Computed values

Calculations on CuRb$_2$Cl$_7$ (space group I4/mmm, #139) with r²SCAN+rVV10 yield an average atomic basin volume of rubidium from Bader analysis of 29.9 Å3, an average atomic basin volume of copper from Bader analysis of 10.0 Å3 and an average atomic basin volume of chlorine from Bader analysis of 28.7 Å3. Calculations on C$_{14}$H$_{12}$ClN$_5$ (space group P-1, #2) with r²SCAN+rVV10 yield an average atomic basin volume of carbon from Bader analysis of 9.4 Å3, an average atomic basin volume of hydrogen from Bader analysis of 5.3 Å3, an average atomic basin volume of nitrogen from Bader analysis of 17.1 Å3 and an average atomic basin volume of chlorine from Bader analysis of 28.8 Å3. With DFT-r2SCAN, we obtain for Ga$_5$VTi$_4$ (space group P4/mmm, #123) an average atomic basin volume of titanium from Bader analysis of 11.9 Å3, an average atomic basin volume of vanadium from Bader analysis of 12.3 Å3 and an average atomic basin volume of gallium from Bader analysis of 18.5 Å3. With r²SCAN+U, we obtain for CuPb$_2$Cs$_3$F$_9$ (space group C2/m, #12) an average atomic basin volume of cesium from Bader analysis of 34.1 Å3, an average atomic basin volume of lead from Bader analysis of 20.6 Å3, an average atomic basin volume of copper from Bader analysis of 9.4 Å3 and an average atomic basin volume of fluorine from Bader analysis of 15.7 Å3.